First-principles data

RPBE gives intergranular diffusion of silicon along the Σ5(210)[001] symmetrical tilt boundary of bcc tungsten (remark: the same calculation in r2SCAN missed its lab check; may depend on the cell's width) an energy of the pair of substitutional Si and a vacancy on W sites above the most stable state of Si there of 1.39 eV.